| Compound | System | Functional | Remark | out-of-plane IR intensity per cell [km/mol] |
|---|---|---|---|---|
| bare Ru(0001) | band of the in-plane vibration of H bonded to three Ru (the lower in wavenumber of 2 such; 2 modes per cell) at the reacting site after the step SiH2* → SiH* + H* (earlier: SiH4 dissociates at its bond to H, then the fragment gives H to the face), 1.0 nm² cell | GGA-PBEsol | not checked against measurements; one H had left the Si atom beforehand, which the equation doesn't show; the product may have lower forms | 0.0 |
| uncovered GaN(10-10) | band of the antisymmetric Ga-N stretch of N bonded to three Ga and Hf (mixed with the motion of the slab's own bonds; Ga-N stretch of N bonded to three Ga and Hf; the 2nd highest in wavenumber of 3 such; 2 modes per cell) at the reacting site after the step HfCl4 → HfCl3* + Cl*, supercell cross-section 1.0 nm² | r²SCAN+rVV10 | not checked against measurements; the product may have lower forms | 5.8 |